Within rev-vdW-DF2, RhCl* dissociation to Rh* + Cl* at the Al/Rh-terminated RhAl(110) surface is found to have a d(Rh–Cl) at the transition state for the bond being cleaved of 2.81 Å, a ν‡ (magnitude of the imaginary frequency, fixed slab) of 75 cm^-1, a total net Bader charge of the adsorbed species in the TS geometry of -1.46 e and a zero-point energy correction to the forward activation energy of -0.01 eV.
the reaction AlH3* + RhCl3* → AlH3Cl* + RhCl2* on Rh(111) was studied in rev-vdW-DF2 (remark: the barrier may be far too high, as the path may not begin at the reactant's lowest pose), where its d(Rh–Cl) at the transition state for the bond being cleaved equals 2.85 Å, its TS Al···Cl distance (bond formation) equals 3.09 Å, its ν‡ (magnitude of the imaginary frequency, fixed slab) equals 89 cm^-1, its total net Bader charge of the adsorbed species in the TS geometry equals -0.10 e and its zero-point energy correction to the forward activation energy equals -0.01 eV.